According to HSE06, a pair made of a C substitutional on O and a F substitutional on O in monoclinic ZrO$_2$ (P2$_1$/c) (charge 0, spin 1/2, on the O site with 4 Zr at a mean 2.21 Å and the O site with 3 Zr at a mean 2.09 Å, about C1 symmetry, nucleus: Zr with 6 O at 2.07 to 2.33 Å and 1 C at 2.20 Å, 2.2 Å from the atom with the most spin) (remark: this charge is never the stable one; the isotropic part is numerically unsure by about 3 MHz; the isotropic part lacks core polarization) has a principal ⁹¹Zr hyperfine value (smallest in size) of -1.37 MHz, a principal ⁹¹Zr hyperfine value (middle in size) of -2.52 MHz and a principal ⁹¹Zr hyperfine value (largest in size) of -9.85 MHz.